When the Hf–vacancy complex (Hf_In–Vac_In) in monoclinic indium gallium zinc oxide (P2/m) (Ga and Zn ordered in rows, charge -2, on the In site with 6 O at 2.15 to 2.21 Å and the In site with 6 O at 2.17 to 2.23 Å, atom: O with 1 Zn at 1.88 Å and 2 In at 2.06 Å, 2.4 Å from the defect) is calculated with r²SCAN ΔSCF (remark: such values missed their lab check), the O 1s XPS chemical shift vs. the equivalent site in the defect-free crystal is -1.56 eV, the O 1s core-level binding energy shift relative to the average over O sites in the perfect crystal is -1.80 eV, the initial-state O 1s binding-energy shift with respect to the corresponding site in the pristine crystal is -1.69 eV and the final-state contribution to the O 1s core-level shift relative to the same site in the perfect crystal is 0.13 eV.